Computed values

KCd3Cl7·4H2O in P21/m / the Bethe-Salpeter equation (on r2SCAN's bands) / exciton singlet–triplet splitting: 253.2 meV / lowest singlet exciton binding energy from the Bethe–Salpeter equation: 0.709 eV / energy difference ΔE between the first non-dark singlet state and the lowest singlet state: 105 meV
PdSeO3 in P21/m / the Bethe-Salpeter equation (on r2SCAN's bands) / exciton singlet–triplet splitting: 482.2 meV / lowest singlet exciton binding energy from the Bethe–Salpeter equation: 1.273 eV / energy offset ΔE of the lowest optically bright exciton from the lowest singlet state: 800 meV
AgTlRb2F6 in Fm-3m / the Bethe-Salpeter equation (on r2SCAN's bands) / exciton singlet–triplet splitting: 104.2 meV / lowest singlet exciton binding energy from the Bethe–Salpeter equation: 0.704 eV
WOCl4 in I4 / the Bethe-Salpeter equation (on r2SCAN's bands) / exciton singlet–triplet splitting: 838.0 meV / lowest singlet exciton binding energy from the Bethe–Salpeter equation: 1.163 eV
Hg3SiS2F6 in P-3m1 / the Bethe-Salpeter equation (on r2SCAN's bands) / exciton singlet–triplet splitting: 308.5 meV / lowest singlet exciton binding energy from the Bethe–Salpeter equation: 0.575 eV